First-principles data

| Compound | Space group | System | Functional | Remark | Result |
|---|---|---|---|---|---|
| shorted thin-film capacitor of wurtzite-structured Al0.67Sc0.33N(0001) with Ti-terminated TiN(111) as top and bottom electrodes | - | 8 cation planes thick, ordered alloy with zigzag chains of the rarer cation, rock-salt TiN strained to fit the film, abrupt single-domain model, with 1/3 N removed for each outermost cation at its top interface, polarized away from the top interface, planes counted from the interface that the polarization points away from | r2SCAN+rVV10 | not checked against measurements; the electrode is strained by up to 5.6% | electronic density of states D(E_F) in cation layer 1 0.036 per eV per cation; electronic density of states D(E_F) in cation layer 2 0.0050 per eV per cation; electronic density of states D(E_F) in cation layer 3 0.00092 per eV per cation; electronic density of states D(E_F) in cation layer 4 0.00011 per eV per cation; electronic density of states D(E_F) in cation layer 5 0.00019 per eV per cation; electronic density of states D(E_F) in cation layer 6 0.00093 per eV per cation |
| MoO2F2_ads + AlH2_ads → AlH2F_ads + MoO2F_ads over Mo(110) | - | - | rev-vdW-DF2 | this method puts whole depositions too far uphill | energy change of the surface reaction, each species adsorbed on its own -1.07 eV |
| GaN | - | copper incorporated on the gallium sublattice, M_tot = 2 μ_B at q = 0, M_tot = 1 μ_B at q = -1 | HISS | such values missed their lab check | PL band width W(0 K) for electron capture by the 0 state 0.42 eV |
| bare α-Al2O3(0001) | - | C atom (in C2H7OSi; bonded to 3 H and Si; one of 2 alike) of reacted SiMe3(OH) (split into C2H7OSi (on Al and O) and CH3 (on Al)), coverage 0.73 per nm² | HSE06 ΔSCF on r2SCAN+rVV10 geometries | not checked against measurements; other products may be lower | core-level C 1s binding-energy shift (relative to C bonded to 3 H and Si in gaseous SiMe3(OH)) -0.32 eV |
| the Al adatom on Al-terminated D022 Al3V(001) | - | ideal cut, lowest-energy termination | PBEsol | not checked against measurements; this ideal face wouldn't be stable in equilibrium | E_form^eff (T = 300 °C, vs. bulk crystal at exact stoichiometry) 0.10 eV |
| SiF2I on Si-terminated tetragonal WSi2(112) | - | - | rev-vdW-DF2 | some starts fell apart, so it may be short-lived | minimum Si-Si bond length between adsorbate and surface 2.34 Å; F-Si bond length of the adsorbed species 1.60 Å; Si-I bond length of the adsorbed species 2.47 Å |
| ABC-type thermal ALD process (A = RhH(PF3)4, B = SiHCl3, C = H2) for RhSi on Si-terminated RhSi(011) in the MnP structure (lattice constants b < a < c) | - | doses: 10 Pa for 2 s then 100 Pa for 10 s then 100 Pa for 10 s, with 5 s purges | a mean-field microkinetic model on optB88-vdW//rev-vdW-DF2 (worse than guessing on published processes) | this model missed its lab check; growth from the precursor alone may be false; self-limited growth, off the film's composition, with solid Rh2P favoured | net Rh deposition per ALD cycle at 400 °C 1.1 atoms/nm²; net Si deposition per ALD cycle at 400 °C 0.66 atoms/nm² |
| isolated neutral Be–Ta atom pair | - | state: lowest found, energy reference: free atoms | scalar-relativistic MP2 | not checked against measurements; lacks spin-orbit coupling, which matters here | potential energy of interaction with the atoms 0.7 Å apart 155.8 eV; potential energy of interaction with the atoms 0.8 Å apart 94.74 eV; potential energy of interaction with the atoms 0.9 Å apart 57.91 eV; potential energy of interaction with the atoms 1 Å apart 35.70 eV; potential energy of interaction with the atoms 1.1 Å apart 22.45 eV; potential energy of interaction with the atoms 1.2 Å apart 14.64 eV |
| zinc-blende AlAs | F-43m | P on As's site, neutral | PBEsol (partly with r2SCAN force constants) + T-matrix and Boltzmann transport | the same calculation in r2SCAN missed its lab check | phonon thermal conductivity at 300 K and a defect density of 1 × 10¹⁷ cm⁻³ 70.5 W m⁻¹ K⁻¹; 300 K lattice thermal conductivity at a defect density of 1E18 cm-3 70.1 W m⁻¹ K⁻¹; κ_lat(300 K) at a defect concentration of 1×10¹⁹ cm⁻³ 66.9 W m⁻¹ K⁻¹; κ_ph (T = 300 K, N_def = 1 × 10²⁰ cm⁻³) 50.8 W m⁻¹ K⁻¹; 300 K lattice thermal conductivity at a defect density of 1E21 cm-3 24.1 W m⁻¹ K⁻¹ |
| AlCl3/Nb(110), clean surface | - | undissociated, 0.81 molecules/nm² | rev-vdW-DF2 | the same calculation in r2SCAN+rVV10 missed its lab check; at best metastable, as a reacted form is lower in r2SCAN+rVV10 | adsorption energy using one-half the total energy of free Al2Cl6 as the zero -1.78 eV |
| gas-phase dissociative electron attachment e⁻ + TiCpF → TiF⁻ + Cp | - | - | r2SCAN-D4//ωB97X-D3(BJ) | not checked against measurements | minimum energy thermochemically required for the reaction at 0 K 3.56 eV |
| gas-phase reaction H2O + Si(OCH3)(OSiH3)3 → CH3OH + Si(OH)(OSiH3)3 | - | second reactant: a molecular model of a methoxy group; surface modeled: silica | ωB97M-V//ωB97X-D3(BJ) | not checked against measurements | ΔH‡ (298 K, singlet path, vs. separated reactants) 79.0 kJ mol⁻¹ |